{"compound": "freestanding Hf0.5Zr0.5O2 membrane with (011) faces and 8 cation layers, derived from the monoclinic P21/c polymorph", "system": "Hf/Zr alternating plane by plane, after adsorption of 1 HCl per side per 38 Å² cell", "method": "r2SCAN+rVV10", "remark": "not checked against measurements", "E_surf (mean of both faces, relative to the crystal and free HCl at 0 K) [J/m²]": 0.7, "energy with respect to the bulk monoclinic (P21/c) phase and isolated HCl at 0 K [meV per cation]": 195.5, "adsorption energy per HCl relative to the bare film (negative if favorable) [eV]": -2.866}
{"compound": "Ni(3 3 5)", "space_group": "No. 225", "system": "miscut from (111), without reconstruction", "method": "PBEsol", "remark": "not checked against measurements", "E_surf [J/m²]": 2.6, "experimental value": "Ni (Fm-3m): mean surface energy = 2.385 J/m² (high temperature, printed temperature unit doubtful)"}
{"compound": "Rh", "space_group": "Fm-3m", "system": "(5 3 -1) surface, unreconstructed, vicinal to (110)", "method": "r2SCAN+rVV10 on rescaled PBEsol geometries", "remark": "not checked against measurements; run without spin, though a magnetic state lies lower", "E_surf [J/m²]": 3.1}
{"compound": "substrate-free (100) slab of 6 cation planes cut from body-centered tetragonal ZnO (space group P42/mnm)", "system": "2×1 slab supercell, top and bottom each binding 4 H2O per 36 Å² cell, (hkl) in the 5.5 × 5.5 × 3.3 Å setting", "method": "r2SCAN on r2SCAN+rVV10 geometries", "remark": "the same calculation in r2SCAN+rVV10 missed its lab check", "E_surf (mean of both faces, relative to the crystal and free H2O at 0 K) [J/m²]": -0.9, "adsorption energy per H2O relative to the bare film (negative if favorable) [eV]": -0.926}